Computed values

Compound	System	Method	Smallest interatomic distance between non-bonded adsorbate N and surface C atoms [Å]	Maximum change in N–H bond length upon adsorption [Å]
NH2 adsorbed on graphite(0001)	coverage 0.77 per nm², intact	r2SCAN+rVV10	2.99	0.001